formula, space group, case, functional, remark, result
ordered Cr4Al0.5In0.5, P-1, -, r2SCAN-L, not the ground state; doubtful, density of states within about 0.4 eV of the Fermi level 0.725 states/eV per atom; energy of mixing from Cr4Al and Cr4In in the I4/m structure 17.27 meV/atom
Zr2N2Te, P6_3/mmc, -, r2SCAN, -, lowest optical phonon at the zone centre (negative if imaginary) 67.85 cm⁻¹
RbCu3TeSe, P3m1, -, MS2, doubtful: it includes the strain energy of another functional's geometry, energy of formation -0.27 eV/atom
TaGe, P-6m2, -, MACE-MPA-0 (machine-learned potential), -, volume 16.6 Å³/atom
LaZrCo2Pb2, P-3m1, -, r2SCAN, without LO-TO splitting, top optical phonon 207 cm-1
Hf3Mn2Pd, P4/mmm, -, r2SCAN-L, -, density of states within about 0.2 eV of the Fermi level 0.477 states/eV per atom
TiTa4, R-3m, "-3.6% biaxial strain in the (0001) plane, other dimensions held", PET-OMAD-S (machine-learned potential), without LO-TO splitting, top optical phonon 228 cm-1
Be2Zn, Fd-3m, -, HSE06, -, bulk modulus 112 GPa
Hf4Ni4AlGaSb2, I-4, -, HISS, -, transverse speed of sound in a polycrystal 3.041 km/s; elastic Debye temperature 386.0 K
CdSnAsSb, R3m, -, r2SCAN, -, lowest optical phonon at the zone centre (negative if imaginary) 38.06 cm⁻¹
CaHfIr, P4/nmm, -, r2SCAN, -, "resistivity times mean free path, ρλ (along c) 38.82 10⁻¹⁶ Ω m²"
Ga2AlAs3, I-4m2, -, PBEsol, -, calculated smallest direct gap 0.821 eV